Calculated properties

Task: estimate the HSE06 result for the (100) face of InBAlAs3 in Imm2, No. 44 (7.6 Å thick film) (remark: doubtful: the step to a band edge, which was taken from another method's bands, may not hold here).
Answer: calculated minimum direct energy gap 0.958 eV

Task: estimate the LDA result for a two-dimensional crystal of alpha-Hg2MoO4 in C2/c, No. 15 (2-layer slab).
Answer: calculated minimum direct energy gap 2.270 eV

Task: estimate the optB88-vdW result for the (0001) face of SnO2 in P3221, No. 154 (8.5 Å thick film).
Answer: calculated minimum direct energy gap 1.412 eV
When bulk SnO2 (P42/mnm) is measured, the band gap is 3.6 eV (bulk).

Q: What does HSE06 give for the (001) face of CsGaS2-mC16 (11.0 Å thick film)?
A: The calculated minimum direct energy gap is 3.681 eV.

Q: What does PBE0+D3(BJ)-ATM give for the (11-20) face of ScCdInO4 in R3m, No. 160 (3.4 Å thick film)?
A: The calculated minimum direct energy gap is 4.289 eV.

Q: What does GGA-PBE give for the (010) face of Ga3AsSb2 in Imm2, No. 44 (6.4 Å thick film)?
A: The calculated minimum direct energy gap is 0.603 eV.

Task: estimate the HSE06@PBE result for the (10-10) surface of wurtzite AlN in P63mc (5.4 Å film).
Answer: calculated minimum direct energy gap 3.904 eV
Measurements on bulk AlN (wurtzite, P63mc) find a band gap of 6.2 eV (298 K).

Task: estimate the HSE06 result for the (010) face of ordered Ge0.5Si0.5O2 in Cmmm, No. 65 (12.4 Å thick film).
Answer: calculated minimum direct energy gap 3.831 eV